Formula; Space group; Functional; net spin moment [μ_B/atom]
GdMn3V4O12; Im-3; r²SCAN+U; 1.35
Cd8Ga8BiP7S8; P1; r²SCANh; 0.00